First-principles data

We ran r2SCAN on the (010) surface of Mg2SnGeN4 (space group Pc) and found that its valence band maximum below the vacuum level is 5.15 eV.

When LuScN2 (space group R-3m) is calculated with HSE06, the computed band gap E_g is 0.83 eV.

When Li5NiMn2O8 (space group C2/m) is calculated with Boltzmann equation in r²SCAN+U, the relative contribution of phonon coherences to the lattice thermal conductivity at 300 K (BTE, r2SCAN+U) is 16.21 % and the r2SCAN+U BTE mode-averaged phonon linewidth normalized by frequency at 300 K is 7.42 %.

When LaMg4Zn2 (space group Cmmm) is calculated with r2SCAN, the ΔH_f is -0.20 eV per atom.

We ran r²SCAN+U on MgV2O5 (space group Cmcm) and found that its calculated density is 3.39 g/cm^3 and its energy relative to the most stable decomposition products is 20 meV per atom.

We ran HSE06 on Ag2ZnSiTe3S (space group Cm) and found that its computed minimum direct energy gap is 1.08 eV, its calculated density is 5.43 g/cm^3 and its energy relative to the most stable decomposition products is 77 meV per atom.

We ran r²SCAN+rVV10 on cubic cesium silver antimony bromide and found that its energy of the next band above the CBM at the same k-point, relative to the CBM is 2.39 eV, its minimum energy spacing between the highest and second-highest valence bands near the band edge is 1.08 eV, its effective hole mass m_h* along the direction of smallest mass is 0.36 m₀, its hole effective mass in the heaviest direction is 0.36 m₀, its abs(E_v↑ − E_v↓) is 0.00 eV and its splitting between the top two valence bands at the VBM is 1.18 eV.

We ran r2SCAN on carbon (C) (space group Fd-3m) and found that its calculated density is 3.54 g/cm^3, its energy relative to the most stable decomposition products is 113 meV per atom and its energy of cohesion is 7.50 eV per atom. In experiments on it, the density is 3.51 g/cm³ (diamond, 298 K, type I) and the cohesive energy is 7.36 eV per atom (diamond).

We ran r2SCAN on Ra3Sc4O9 (space group R-3m) and found that its ΔH_f is -3.44 eV per atom.

When wurtzite-stannite CZGS (space group Pmn2_1) (temperature: 300, mass of: Ge, mass: 28.1) is calculated with Boltzmann equation in r²SCAN, with Ge's mass set to 28.1, the wave-like tunneling fraction of the lattice thermal conductivity at 300 K from the Boltzmann transport equation in r2SCAN with the mass of one element altered is 2.00 %, the 4-phonon to total scattering rate ratio τ_4ph⁻¹/τ_tot⁻¹ for heat-carrying modes with one element's mass rescaled (phonon BTE, r2SCAN, 300 K) is 13.0 %, the mean free path Λ_50 at which the normalized cumulative κ_lat reaches 0.5 (r²SCAN BTE, one element's mass modified, T = 300 K) is 209.3 nm, the a-axis lattice thermal conductivity κ_lat at 300 K with mass substitution on one element (r2SCAN, phonon BTE) is 8.14 W m⁻¹ K⁻¹, the b-axis lattice thermal conductivity at 300 K (BTE, r2SCAN) with the atomic mass of one element changed is 7.14 W m⁻¹ K⁻¹ and the c-axis lattice thermal conductivity at 300 K from the Boltzmann transport equation in r2SCAN with the atomic mass of one element altered is 8.88 W m⁻¹ K⁻¹.

We ran r2SCAN on the (100) surface of thallium borohydride (TlBH4) (space group F-43m) and found that its surface energy per unit area is 0.10 J/m².

When TiCuAl2 (space group P4/mmm) is calculated with r2SCAN, the volume per atom is 14.4 Å³/atom.